With PBEsol+DMFT, we obtain for tetragonal FeRhPdMn (space group I-4m2, #119) (6 GPa) a calculated bandgap energy of 0.0 eV.